r2SCAN gives an O atom (bonded to 2 Ga and 1 Zn; 2.73 Å from the defect) at an O vacancy holding one H (charge -1; as H on metal; the missing O was bonded to 1 In, 2 Ga and 1 Zn; nearest metals Ga at 1.9 Å, Ga at 2.2 Å, In at 2.3 Å, Ga at 2.9 Å and Zn at 3.0 Å) in a-InGaZnO₄ at a low density of 4.75 g/cm³ (remark: not checked against measurements; a learned potential made the glass; metals trap two of the electrons, and in HSE06 such forms are almost never as stable as charge +1; without the cell's charged background, about 0.2 eV higher per unit of positive charge; with the core hole its sign may differ) an initial-state ΔBE(O 1s) vs. the O mean in the defect-free film of -0.28 eV and an O 1s BE shift (initial state only, same atom, defective minus pristine) of 0.05 eV.

r2SCAN predicts that an O atom (bonded to 2 In and 1 Ga; 3.44 Å from the defect) at interstitial H (charge -1; as a hydroxyl; nearest metals In at 2.4 Å, In at 2.5 Å, In at 2.6 Å, Ga at 2.8 Å and In at 3.1 Å) in a-In-Ga-O (cation ratio In:Ga = 2:1) (remark: not checked against measurements; a learned potential made the glass; the structure isn't a minimum in HSE06; it may ionize in a larger cell; metals trap two of the electrons, and in HSE06 such forms are almost never as stable as charge +1; without the cell's charged background, about 0.2 eV higher per unit of positive charge; with the core hole its sign may differ) has an initial-state ΔBE(O 1s) vs. the O mean in the defect-free film of -0.67 eV and an O 1s BE shift (initial state only, same atom, defective minus pristine) of -0.04 eV.

r2SCAN gives an O atom (bonded to 1 In and 2 Ga; 2.83 Å from the defect) at interstitial H (charge +1; as a hydroxyl; nearest metals In at 2.7 Å, Ga at 2.7 Å, In at 2.7 Å, Ga at 2.8 Å and In at 2.9 Å) in a-In-Ga-O (cation ratio In:Ga = 1:1) (remark: not checked against measurements; a learned potential made the glass; includes a lasting rearrangement of the glass; without the cell's charged background, about 0.2 eV higher per unit of positive charge; with the core hole its sign may differ) an initial-state ΔBE(O 1s) vs. the O mean in the defect-free film of 0.46 eV and an O 1s BE shift (initial state only, same atom, defective minus pristine) of 0.03 eV.

r2SCAN predicts that an O atom (bonded to 2 In and 2 Ga; 3.71 Å from the defect) at an O vacancy (charge 0; the missing O was bonded to 3 In and 1 Zn; nearest metals In at 1.9 Å, In at 2.2 Å, Zn at 2.3 Å, In at 2.3 Å and Zn at 3.2 Å) in amorphous multicomponent oxide with In, Ga and Zn cations in a mole ratio of 4:2:3 (remark: not checked against measurements; a learned potential made the glass; it may ionize in a larger cell; with the core hole its sign may differ) has an initial-state ΔBE(O 1s) vs. the O mean in the defect-free film of 0.81 eV and an O 1s BE shift (initial state only, same atom, defective minus pristine) of -0.01 eV.

r2SCAN predicts that an O atom (bonded to 3 Ga; 3.01 Å from the defect) at an O vacancy (charge +2; the missing O was bonded to 1 In and 2 Ga; nearest metals Ga at 2.3 Å, In at 2.3 Å, Ga at 2.8 Å, Ga at 3.2 Å and Ga at 3.2 Å) in amorphous multicomponent oxide with In, Ga and Zn cations in a mole ratio of 1:3:2 (remark: not checked against measurements; a learned potential made the glass; without the cell's charged background, about 0.2 eV higher per unit of positive charge; with the core hole its sign may differ) has an initial-state ΔBE(O 1s) vs. the O mean in the defect-free film of 0.15 eV and an O 1s BE shift (initial state only, same atom, defective minus pristine) of 0.20 eV.

r2SCAN gives an O atom (bonded to 2 Ga and 1 Zn; 2.96 Å from the defect) at an O vacancy holding one H (charge +1; as H on metal; the missing O was bonded to 1 Ga and 2 Zn; nearest metals Ga at 1.9 Å, Zn at 2.0 Å, Zn at 2.3 Å, In at 3.0 Å and Ga at 3.4 Å) in amorphous multicomponent oxide with In, Ga and Zn cations in a mole ratio of 5:1:3 (remark: not checked against measurements; a learned potential made the glass; without the cell's charged background, about 0.2 eV higher per unit of positive charge; with the core hole its sign may differ) an initial-state ΔBE(O 1s) vs. the O mean in the defect-free film of 0.18 eV and an O 1s BE shift (initial state only, same atom, defective minus pristine) of 0.11 eV.